Computed values

## orthorhombic Mn₂GeO₄(010) surface [Pbam], 4.6 Å thick
DFT (r2SCAN) results
remark: not the ground state; doubtful: the result may have an error that comes from the set-up or the analysis
largest spin moment on one atom: 4.056 μB

## tetragonal MgZrZn₂(110) surface [P4/mmm], 4.4 Å thick
hybrid DFT (HSE06) results
density of states within about 0.2 eV of the Fermi level: 0.776 states/eV per atom

## tetragonal Cr₃Pd₂(110) surface [I4/mmm], 7.8 Å thick
MS-B86bl results
remark: doubtful: it includes the strain energy of another functional's geometry
surface energy: 2.15 J/m²

## hexagonal CaHgSn(10-10) surface [P6₃mc], 12.5 Å thick
DFT (r2SCAN) results
surface energy: 0.97 J/m²

## tetragonal Sc₄SiTe₃ [I4/mmm]
hybrid DFT (HSE06) results
density of states within about 0.2 eV of the Fermi level: 0.385 states/eV per atom

## monoclinic InPd₂SnBi [C2/m]
DFT (r2SCAN) results
elastic Debye temperature: 192.3 K

## CuAl₈, (100) thin film, thickness ≈ 8 Å, indexed as {110} in the underlying cubic cell, Ti substituted for the outermost Al
hybrid DFT (HSE06) results
theoretical band gap: 0.00 eV

## monoclinic Zr₃Ga₃Al [C2/m]
PET-MAD-S 1.6 (machine-learned potential) results
lowest optical phonon at the zone centre (negative if imaginary): 75.15 cm⁻¹

## orthorhombic YScPd [Pnma]
MACE-MPA-0 (machine-learned potential) results
remark: without LO-TO splitting
highest zone-center phonon frequency: 188 cm⁻¹

## monoclinic Ta₂Se₃(110) surface [P2₁/m], 5.9 Å thick
r2SCAN+SOC results
remark: doubtful: it includes the strain energy of another functional's geometry
surface energy: 0.34 J/m²

## rhombohedral SrNiAl₂(11-20) surface [R-3m], 10.4 Å thick
DFT (PBEsol) results
work function: 3.64 eV

## orthorhombic YRhAuAg [Pmmm], Pt incorporated on the Au sublattice, 1/8 substitution
mTASK results
remark: doubtful
density of states within about 0.4 eV of the Fermi level: 0.128 states/eV per atom

## Mn₂GeI₆, neutral Mn vacancy in a sheet, supercell of 36 atoms
DFT (r2SCAN) results
remark: not the ground state
net spin moment of the cell: 33 μB
largest spin moment on one atom: 4.622 μB

## orthorhombic VPt₂Pd₆(100) surface [Fmmm], 5.8 Å thick
hybrid DFT (HSE06) results
density of states within about 0.2 eV of the Fermi level: 0.505 states/eV per atom

## trigonal Cu₂HfAs₂ [P-3m1], S incorporated on the As sublattice, 1/18 substitution
DFT (r2SCAN) results
lattice constant a: 3.916 Å
lattice constant c: 6.351 Å
mean distance from the doped site to its 7 nearest neighbours: 2.559 Å
change in volume per atom: -0.393 %

## trigonal InSbCl₆ [P312], neutral O in an interstitial position, 24 atoms per supercell, pure elements as reference
PBEsol+D3(BJ) results
remark: doubtful: it includes the strain energy of another functional's geometry
formation energy: 0.29 eV

## tetragonal K₂MgSnTe₄ [I-42m]
DFT (r2SCAN) results
volume: 34.9 Å³ per atom

## cubic Mg₂Si [Fm-3m], Pb incorporated on the Mg sublattice, 1/16 substitution
r2SCAN+SOC results
remark: doubtful: it includes the strain energy of another functional's geometry
substitution energy: 1.61 eV

## tetragonal SrCoRuGe₂(100) surface [I-4m2], 6.2 Å thick
hybrid DFT (HSE06) results
remark: doubtful: it includes the strain energy of another functional's geometry
surface energy: 1.58 J/m²

## hexagonal PbAt₂ [P6₃mc], 2D form, layer count 2
rVV10 results
cleavage energy: 0.30 J/m²

## rhombohedral Hg₃ZnTe₄ [R3m]
PET-OMAD-S+D3(BJ) (machine-learned potential) results
formation energy: -0.10 eV per atom

## orthorhombic Nb₁₁Mo(010) surface [Cmmm], 20.8 Å thick
HSE03 results
theoretical band gap: 0.00 eV

## monoclinic Zn₃Se₂Te [Cc]
PET-OMAD-S (machine-learned potential) results
remark: without LO-TO splitting
highest zone-center phonon frequency: 219 cm⁻¹

## hexagonal TaCrGe(10-10) surface [P-62m], 11.6 Å thick
hybrid DFT (HSE06) results
theoretical band gap: 0.00 eV